Computed values

Ga4GeSb2Te (I-42m), (100) surface, 12.1 Å film by r²SCAN => calculated band gap 0.62 eV
Pb5S3SeTe (Imm2), (100) surface, 8.5 Å film by GGA-PBEsol => valence band maximum below the vacuum level 4.25 eV
YZr3C2S2 (P3m1) by N12 => average DOS within approximately ±0.2 eV of the Fermi level 0.369 states/eV per atom
Ca4MgTe5 (R-3m), (11-20) surface, 4.4 Å film by HSEsol => electron affinity (EA) 2.47 eV
Rb2AgBr3Cl (Amm2) by r²SCAN => average DOS within approximately ±0.4 eV of the Fermi level 0.343 states/eV per atom
hcp elemental iron, substitutional Pt atom, 1 in 36 by GGA-PBEsol (remark: doubtful: it relaxed to a cell whose proportions differ from the given one's by over 8%) => energy of substitution 0.29 eV
Sc2Ti2Sn2N (I4/mmm), (001) surface, 22.1 Å film by GGA-PBEsol => work function φ 3.65 eV
Al₃PO₇ (No. 160), neutral H at an interstitial site, 33-atom cell, from the pure elements by WC (remark: doubtful: it includes the strain energy of another functional's geometry) => formation energy 4.02 eV
barium metatantalate (No. 162) by GGA-PBEsol => formation energy from the elements -3.09 eV/atom
Ga13C2 (R-3m) by GGA-PBEsol => bulk modulus 73 GPa
In₂Au₃Pd₄ (No. 12), (001) facet, 8.3 Å film by GGA-PBEsol => surface energy γ 1.42 J m-2
TaRu2RhAl2 (P4mm) by GGA-PBEsol => atomic volume 14.1 Å3/atom